Computed values

compound, space group, system, method, calculated HOMO-LUMO energy gap ΔEHL [eV]
Al3NPAs, P1, "carbon atom occupying a phosphorus lattice site (C_P) (site 2 of 2), 1 out of 8", DFT-r2SCAN, 0.000
RuPb3O6, Cmc21, "neutral O vacancy (site 1 of 4), 40-atom cell", DFT (LDA), 0.108
AlGa5P5Sb, Pmm2, "neutral gallium vacancy (V_Ga) (site 2 of 5), periodic cell with 24 atoms", DFT-PBEsol, 0.000
In2NP, Pmm2, "oxygen atom occupying a nitrogen lattice site (O_N) (site 2 of 2), 1 out of 6", mBEEF, 0.000